Computed values

The (001) facet of zirconium monosulfide (P4/nmm) (d_slab = 16.1 Å) was studied in PET-OMAD-S (machine-learned potential), where its surface energy σ equals 0.3 J m⁻². The (0001) facet of trigonal tellurium (d_slab = 10.0 Å) was studied in PBEsol+SOC (remark: doubtful: it includes the strain energy of another functional's geometry), where its surface energy σ equals 0.4 J m⁻². Within PBEsol, the (10-10) facet of NiAs-type IrSn (d_slab = 10.4 Å) is found to have a surface energy σ of 1.4 J m⁻². Within r2SCAN, the (001) facet of MnP-type tungsten phosphide (Pnma) (d_slab = 12.5 Å) is found to have a surface energy σ of 2.3 J m⁻². Within r2SCAN, the (010) facet of RuPdGe2 (Pmn21) (d_slab = 5.8 Å) is found to have a surface energy σ of 2.0 J m⁻². The (11-20) facet of Ga2NP (R3m) (d_slab = 5.3 Å) was studied in LDA (remark: doubtful: it includes the strain energy of another functional's geometry), where its surface energy σ equals 0.9 J m⁻². The (11-20) surface of ZrWC2 (P-6m2) (7.6 Å film) was studied in PBEsol, where its surface energy σ equals 2.7 J m⁻². The (100) facet of Mo3Ag2 (C2/m) (d_slab = 20.4 Å) was studied in r2SCAN, where its surface energy σ equals 2.6 J m⁻². The (11-20) facet of W2MoN3 (P-6m2) (d_slab = 7.1 Å) was studied in SevenNet-l3i5 (machine-learned potential), where its surface energy σ equals 1.7 J m⁻². Within PBEsol, the (11-20) facet of GaBP2 (P3m1) (d_slab = 5.2 Å) is found to have a surface energy σ of 0.8 J m⁻². Within PW91, the (11-20) facet of SrCaF4 (R-3m) (d_slab = 7.9 Å) (remark: doubtful: it includes the strain energy of another functional's geometry) is found to have a surface energy σ of 0.6 J m⁻². Within PET-OMat-S (machine-learned potential), the (100) facet of Ni2GeSi (Pmn21) (d_slab = 6.8 Å) is found to have a surface energy σ of 1.5 J m⁻². The (100) facet of zirconium silicon telluride (P4/nmm) (d_slab = 5.5 Å) was studied in PBE (remark: doubtful: it includes the strain energy of another functional's geometry), where its surface energy σ equals 1.5 J m⁻². The (11-20) facet of β-sodium disulfide (d_slab = 8.9 Å) was studied in PET-MAD-S 1.6 (machine-learned potential), where its surface energy σ equals 0.5 J m⁻². Within PBEsol+D3(BJ), the (11-20) facet of magnesium silicon arsenide (P3m1) (d_slab = 6.0 Å) (remark: doubtful: it includes the strain energy of another functional's geometry) is found to have a surface energy σ of 0.7 J m⁻². The (110) surface of zinc-blende InSb (F-43m) (9.4 Å film) was studied in BLYP (remark: doubtful: it includes the strain energy of another functional's geometry), where its surface energy σ equals 0.2 J m⁻².